Calculated properties

* Y3Rh2AgIn3 (space group P-62m, no. 189): r2SCAN meta-GGA vF,rms 0.50 ×10⁶ m/s, ħω_ln 11 meV, coupling-weighted RMS phonon energy 13 meV, electron-phonon coupling constant λ times mean square phonon energy 74 meV², phonon energy ħω where cumulative λ(ω) reaches λ/2 12 meV, energy of the highest-frequency phonon mode 23 meV
* Pr3NiGa10 (space group Pmmm, no. 47): r2SCAN meta-GGA vF,rms 0.64 ×10⁶ m/s, ħω_ln 11 meV, coupling-weighted RMS phonon energy 14 meV, electron-phonon coupling constant λ times mean square phonon energy 74 meV², phonon energy ħω where cumulative λ(ω) reaches λ/2 10 meV, energy of the highest-frequency phonon mode 33 meV
* LaAu3In4 (space group P4/mmm, no. 123): r2SCAN meta-GGA vF,rms 0.79 ×10⁶ m/s, ħω_ln 6.8 meV, coupling-weighted RMS phonon energy 9.1 meV, electron-phonon coupling constant λ times mean square phonon energy 47 meV², phonon energy ħω where cumulative λ(ω) reaches λ/2 7.0 meV, energy of the highest-frequency phonon mode 22 meV
* CaMgAu5 (space group I-4m2, no. 119): r2SCAN meta-GGA vF,rms 0.79 ×10⁶ m/s, ħω_ln 7.9 meV, coupling-weighted RMS phonon energy 11 meV, electron-phonon coupling constant λ times mean square phonon energy 49 meV², phonon energy ħω where cumulative λ(ω) reaches λ/2 7.4 meV, energy of the highest-frequency phonon mode 37 meV
* CaCu5-type LaCu5: r2SCAN meta-GGA vF,rms 0.50 ×10⁶ m/s, ħω_ln 11 meV, coupling-weighted RMS phonon energy 14 meV, electron-phonon coupling constant λ times mean square phonon energy 93 meV², phonon energy ħω where cumulative λ(ω) reaches λ/2 12 meV, energy of the highest-frequency phonon mode 31 meV
* Nb3Te2 (space group I4/mmm, no. 139): PBEsol with spin–orbit coupling vF,rms 0.53 ×10⁶ m/s, ħω_ln 15 meV, coupling-weighted RMS phonon energy 18 meV, electron-phonon coupling constant λ times mean square phonon energy 140 meV², phonon energy ħω where cumulative λ(ω) reaches λ/2 18 meV, energy of the highest-frequency phonon mode 33 meV
* L12 TiIr3 (space group Pm-3m): PBEsol with spin–orbit coupling vF,rms 0.50 ×10⁶ m/s, ħω_ln 18 meV, coupling-weighted RMS phonon energy 20 meV, electron-phonon coupling constant λ times mean square phonon energy 150 meV², phonon energy ħω where cumulative λ(ω) reaches λ/2 19 meV, energy of the highest-frequency phonon mode 35 meV